| formula | space group | case | functional | remark | result | expt. |
|---|---|---|---|---|---|---|
| LaRhAuGe2 | P4/nmm | - | r²SCAN | - | spread of the superconducting gap over the Fermi surface in r2SCAN 24 %; coherence length without defects in r2SCAN 240 nm; London penetration depth without defects in r2SCAN 53 nm; product of λ and the phonons' mean square energy in r2SCAN 119 meV²; logarithmic mean energy of the phonons that couple in r2SCAN 10.7 meV | - |
| KCu2Se2 | I4/mmm | - | r2SCAN+rVV10 | - | formation energy -0.64 eV per atom | - |
| chalcopyrite MgSnAs2 | - | - | evGW0 | - | theoretical band gap 1.50 eV | - |
| Zr8ON2 | C2/m | - | r²SCAN | - | volume 17.6 Å³ per atom | - |
| Bi4O5I2 | P21/c | - | r2SCAN+rVV10 | - | bulk modulus 31 GPa | - |
| Sc2O2Se | P-3m1 | - | r²SCAN | - | density 4.66 g/cm³; energy above competing phases 11 meV/atom; cohesive energy 6.47 eV/atom | - |
| Mn3Ru(110) surface | Fm-3m | - | r²SCAN | - | work function 4.54 eV | - |
| YIn(PO4)2 | I-4m2 | - | HSE06 | - | lattice thermal conductivity along a at 300 K by the Boltzmann equation in HSE06 5.16 W/(m K); lattice thermal conductivity along b at 300 K by the Boltzmann equation in HSE06 5.16 W/(m K); lattice thermal conductivity along c at 300 K by the Boltzmann equation in HSE06 7.06 W/(m K); free path beyond which half of the heat is carried at 300 K by the Boltzmann equation in HSE06 20.1 nm; mean lattice thermal conductivity with one isotope of each element at 300 K by the Boltzmann equation in HSE06 5.81 W/(m K); share of the heat-carrying phonons' scattering that is by four-phonon collisions at 300 K by the Boltzmann equation in HSE06 8.1 % | - |
| Cd2SnGeP4 | I-4 | - | HSE06 | - | magnetic moment 0.00 μB per atom | - |
| Al2Te3 | Cc | - | r²SCAN | - | shear modulus 18 GPa; Young's modulus 43 GPa | - |
| Ag2Al2Te3S | C2 | - | r²SCAN | - | magnetic moment 0.00 μB per atom | - |
| YAlCO | R-3m | - | rev-vdW-DF2 | - | formation energy -1.59 eV per atom | - |
| chalcopyrite AgGaSe2 | - | temperature: 300 | HSE06 | - | lattice thermal conductivity along c at 300 K by the Boltzmann equation in HSE06 1.16 W/(m K) | thermal conductivity = 1 W/(m K) (single crystal, along c) |
| HoSeF(011) surface | Pnma | - | r2SCAN+rVV10 | 4f levels left out | ionization energy 6.03 eV | - |
| Al5As3Se3 | Pmm2 | - | an optimally tuned hybrid (PBE-based) | - | tuned share of exact exchange at short range 40.4 %; spread of the Wannier function that it's tuned on 2.26 Å² | - |
| Mg2ZnTe3 | Cmc21 | temperature: 300 | r²SCAN | - | lattice thermal conductivity in its best direction at 300 K by the Boltzmann equation in r2SCAN 10.61 W/(m K); mean lattice thermal conductivity with one isotope of each element at 300 K by the Boltzmann equation in r2SCAN 10.01 W/(m K); share of the heat-carrying phonons' scattering that is by four-phonon collisions at 300 K by the Boltzmann equation in r2SCAN 18.0 %; free path beyond which half of the heat is carried at 300 K by the Boltzmann equation in r2SCAN 200.3 nm; lattice thermal conductivity along a at 300 K by the Boltzmann equation in r2SCAN 8.80 W/(m K); lattice thermal conductivity along b at 300 K by the Boltzmann equation in r2SCAN 9.68 W/(m K) | - |
| Ba2ThSe4 | Pbam | - | r2SCAN+rVV10 | - | bulk modulus 43 GPa | - |
| Ba2ZnO3 | C2/c | - | r²SCAN | - | lattice thermal conductivity along a at 300 K by the Boltzmann equation in r2SCAN 1.82 W/(m K); lattice thermal conductivity along b at 300 K by the Boltzmann equation in r2SCAN 1.85 W/(m K); lattice thermal conductivity along c at 300 K by the Boltzmann equation in r2SCAN 2.17 W/(m K); free path beyond which half of the heat is carried at 300 K by the Boltzmann equation in r2SCAN 31.2 nm; mean lattice thermal conductivity with one isotope of each element at 300 K by the Boltzmann equation in r2SCAN 1.95 W/(m K); share of the heat-carrying phonons' scattering that is by four-phonon collisions at 300 K by the Boltzmann equation in r2SCAN 8.4 % | - |
| AuAl | Pnma | - | G₀W₀@r2SCAN | - | lifetime of electrons at 2 eV by G0W0 14.5 fs; inelastic mean free path of electrons at 2 eV by G0W0 16.1 nm; inelastic mean free path of electrons at 5 eV by G0W0 3.3 nm; lifetime of holes at 2 eV by G0W0 17.2 fs; inelastic mean free path of holes at 2 eV by G0W0 13.4 nm | - |
| LiNiNbO4 | P4322 | (110) surface | r2SCAN+U | - | surface energy 0.72 J/m² | - |
| K3V5O14 | P31m | - | r2SCAN+rVV10 | - | formation energy -2.57 eV per atom | - |
| CdNiP2O7 | C2 | - | r2SCAN+U | - | bulk modulus 134 GPa | - |
| GdIrSi3 | I4mm | - | r2SCAN, with independent particles | - | film's extinction coefficient k at 248 nm 2.21; film's refractive index n at 248 nm 2.00 | - |
| Mo4GaAlC2 | P-6m2 | - | r²SCAN | - | density 7.92 g/cm³; energy above competing phases 58 meV/atom; cohesive energy 5.67 eV/atom; states at Fermi level 0.54 per eV per atom | - |